Calculations on W4S7Se (space group Cm) with HSE06+D3(BJ) yield a cell volume per atom of 17.0 A^3/atom.
With DFT-r2SCAN, we obtain for RbMgAsBrCl5 (space group P1) a cell volume per atom of 30.7 A^3/atom.
Calculations on Sn3Hg2PbS6 (space group P-31m) with DFT-PBEsol yield a cell volume per atom of 23.2 A^3/atom.
With DFT-PBEsol, we obtain for Lu3Ni2Au (space group P4/mmm) a cell volume per atom of 18.5 A^3/atom.
With DFT (LDA), we obtain for AgScSnS4 (space group Imma) a cell volume per atom of 21.1 A^3/atom.
Calculations on La2PtS (space group R-3m) with DFT (LDA) yield a cell volume per atom of 25.4 A^3/atom.
With DFT-r2SCAN, we obtain for La2ZrTaGe2 (space group Immm) a cell volume per atom of 24.5 A^3/atom.
With DFT-PBEsol, we obtain for LiCaAs (space group P-6m2) a cell volume per atom of 20.9 A^3/atom.
Calculations on Mg2Sc2N2SO (space group I4/mmm) with DFT-r2SCAN yield a cell volume per atom of 12.4 A^3/atom.
With DFT-r2SCAN, we obtain for Zr2AgAuZn2 (space group P-6m2) a cell volume per atom of 17.7 A^3/atom.
With HISS, we obtain for GdCoSi3 (space group Fmm2) a cell volume per atom of 15.3 A^3/atom.
Calculations on CdMg2S2Se (space group R3m) (at a pressure of 2 GPa) with OFR2 yield a cell volume per atom of 23.4 A^3/atom.